| compound | space group | system | functional | electron affinity [eV] | experiment |
|---|---|---|---|---|---|
| antifluorite lithia | - | (111) slab, 13.4 Å film | HSE06@PBE | 0.9 | - |
| ilmenite-type MgGeO3 | R-3 | (11-20) surface, 9.8 Å film | LDA | 4.6 | - |
| CdZn₂Se₃ | P6₃mc | (101̄0) slab, 10.6 Å film | r²SCAN | 4.0 | - |
| rutile-type silicon dioxide | - | (110) slab, 11.9 Å film | GGA-PBE | 4.0 | SiO2 (phase not stated): electron affinity = 0.9 eV |